DFT results

crystal & system & functional & remark & surface formation energy [J m-2] & experiment \\
\hline
hexagonal close-packed metallic lead & (0001) surface plane, 17.5 Å thick layer & PW91 & doubtful: it includes the strain energy of another functional's geometry & 0.24 & Pb (fcc, Fm-3m): mean surface energy 0.6 J/m² \\